First-principles data

| Formula | Symmetry | Theory | Remark | Mixing enthalpy with respect to F-43m MgCr5Te8 and F-43m MgCr5Se8 [meV per atom] |
|---|---|---|---|---|
| MgCr5Te3Se5 | Cm | TPSS | doubtful: it includes the strain energy of another functional's geometry | -9.793 |